| Formula | Space group | System | Method | Remark | ⁷³Ge isotropic HF parameter a [MHz] | Uniaxial part (A∥ − A_iso)/2 of the Ge-73 hyperfine tensor [MHz] |
|---|---|---|---|---|---|---|
| diamond-cubic Ge | Fd-3m | Ga on Ge's site next to a vacancy of Ge, at the measured lattice, charge -2, spin 1/2, about Cs symmetry, nucleus: Ge with 4 Ge at 2.45 Å, 4.29 Å from the atom with the most spin, mean of 2 alike | PBEsol on HSE06 geometries | probably depends on the cell's size; sensitive to the k-mesh; the isotropic part lacks core polarization | -3.70 | -0.99 |